First-principles data

Formula & Space group & Functional & Remark & Result & expt. \\
\hline
CaSb2O6(10-12)/ZnGa2S4(100) interface & - & r2SCAN+rVV10 & - & work of separation 0.659 J/m²; shortest distance across 1.90 Å; interface dipole -1.10 eV & - \\
PdAlO2 & R-3m & r²SCAN & - & bulk modulus 207 GPa & - \\
P21/m Zn3Mo2O9(001) on F-43m GaAs(111)B & - & r2SCAN+rVV10 with HSE06 band edges & - & valence offset (film less substrate) -2.69 eV; conduction offset (film less substrate) 0.408 eV & - \\
Au(111)/t-HfO2(001) interface & - & r2SCAN+rVV10 & - & shortest distance across 2.36 Å; interface dipole 0.157 eV & - \\
Pnnm NiSb2(110) on Pnma MoO3(100) & - & r2SCAN+rVV10 with HSE06 band edges & this method failed a lab check: a barrier's change between two metals on one substrate & electron barrier 0.252 eV; hole barrier 2.95 eV & - \\
Fm-3m Pt(111) on Im-3m Nb(100), fit 2 & - & r2SCAN+rVV10 & - & work of separation 5.39 J/m²; shortest distance across 2.54 Å; contact potential 2.24 eV & - \\
P63mc BeO(11-20) on R-3m CdCN2(11-20) & - & r2SCAN+rVV10 with HSE06 band edges & - & valence offset (film less substrate) -2.54 eV; conduction offset (film less substrate) 3.46 eV & - \\
Sr3Al2O6 & I4/mmm & r²SCAN & - & theoretical band gap 2.6 eV & Sr3Al2O6 (Pa-3): band gap = 6.3 eV \\
RuAl(100)/cubic GaN(110) interface, coincidence cell 2 & - & r2SCAN+rVV10 & this method failed a lab check: work of separation & work of separation 3.47 J/m² & - \\
In0.25Ga0.75N/In0.125Al0.875N interface, pseudomorphic on GaN(0001) & - & HSE06+SOC & this method failed a lab check: barrier for holes & hole barrier from the first layer into the second 0.725 eV & - \\
K0.5Na0.5SbO3/PbTiO3 interface, pseudomorphic on KTaO3(001) & - & a dielectric-dependent hybrid+SOC & this method failed a lab check: barrier for electrons & electron barrier from the first layer into the second 2.04 eV & - \\
InAs0.5625P0.4375/In0.75Al0.25As0.5P0.5 interface, pseudomorphic on InP(001) & - & HSE06+SOC & - & electron barrier from the first layer into the second 0.366 eV; hole barrier from the first layer into the second 0.245 eV; theoretical first layer's gap 0.767 eV; theoretical second layer's gap 1.38 eV & - \\